First-principles data

harmonic transition-state theory on r2SCAN+rVV10//rev-vdW-DF2 run on SiH₃CH₃* → SiH₂CH₃* + H* on Co/Si-terminated CoSi(100) with 1.3 iPr-amd per nm², 1.56 nm² cell, iPr-amd: N,N'-diisopropylacetamidinate (remark: the same calculation in rev-vdW-DF2 missed its lab check on clean surfaces' barriers; the slab's lower magnetic state isn't used) finished: log₁₀(k_−1/s⁻¹), reverse step, per site with θ = 1 for each reacting adsorbate, T = 300 °C = 7.2, log₁₀ of the reaction probability per gas-surface collision at 300 °C, without blocking by the layer = 0.0